[r2SCAN+rVV10] hydroxylated α-Al2O3(0001) with 15.3 bridging OH/nm², reaction O-H* + (O)2MoF4* → (O)3MoF3* + HF (later ligand exchange; following O-H* + MoF6 → O-MoF5* + HF and then O-H* + O-MoF5* → (O)2MoF4* + HF; the grafted Mo is bonded to two O and one OH of the surface), 1.37 nm² surface cell: H-F distance at the transition state (a bond that the reaction forms) = 1.17 Å, O-H distance at the transition state (a bond that the reaction breaks) = 1.18 Å, Mo-F distance at the transition state (a bond that the reaction breaks) = 2.62 Å, lower bound on the transition state's imaginary frequency = 317 cm-1